Crystal; Symmetry; System; Functional; Remark; Result; expt.
SrHfO3; Pnma; (001) surface; G₀W₀@r2SCAN, with the vacuum from r2SCAN; "from the mean of two faces 1.7 eV apart; about 1.9 eV more on a face of like energy"; "E_vac − E_VBM (G0W0, lowest-energy surface) 6.45 eV; EA (G0W0, most stable surface) -0.10 eV"; -
CuCrO4; Cmcm; -; r2SCAN+U+rVV10; -; formation enthalpy -1.32 eV per atom; -
TeO2; Ia-3; -; hybrid DFT (HSE06); -; calculated energy gap 2.28 eV; TeO2 (α, P41212): optical gap 3.75 eV
NiZn; Cmcm; -; DFT (r2SCAN); -; formation enthalpy -0.12 eV per atom; -
Se4O7; P2_1; -; r2SCAN+rVV10; -; cell volume per atom 15.1 Å³/atom; -
Rb3Bi7O9Te3; P6_3; neutral vacant bismuth site, bismuth chemical potential at its upper limit; DFT (r2SCAN); -; energy of formation 1.57 eV; -
Ni12O13; C2/m; -; r2SCAN+U+rVV10; -; "maximum local magnetic moment 1.72 μ_B; saturation magnetization 0.00 T; absolute spin polarisation at the Fermi level 0.00 %; lowest energy among non-FM spin configurations, referenced to FM -88 meV per magnetic atom"; -
Gd2Bi4O9; Ibam; -; DFT (r2SCAN); -; "maximum local magnetic moment 6.87 μ_B; saturation magnetization 0.00 T; lowest energy among non-FM spin configurations, referenced to FM -2 meV per magnetic atom"; -
Ca3Bi2Al2O3; R32; -; hybrid DFT (HSE06); -; calculated energy gap 1.98 eV; -
In4AsP3; Pmn21; -; r2SCAN+rVV10; -; formation enthalpy -0.35 eV per atom; -
Mg13TeS12; C2/m; (311) surface plane; DFT (r2SCAN); -; specific surface energy 0.45 J m⁻²; -
PtTlPb; P4/mbm; -; r2SCAN+rVV10; -; "modulus of rigidity 23 GPa; Young modulus 64 GPa"; -
SrMg2Br6; P-31m; -; DFT (r2SCAN); -; formation enthalpy -1.92 eV per atom; -
KInTe2; I4/mcm; -; r2SCAN+rVV10; -; formation enthalpy -0.88 eV per atom; -
GaAsO4; P2_1/c; -; DFT (r2SCAN); -; "modulus of rigidity 51 GPa; Young modulus 131 GPa"; -
Ag5Sb; Pmmn; (010) surface plane, slab: large; RPBE; -; Ead of S using RPBE -0.44 eV; -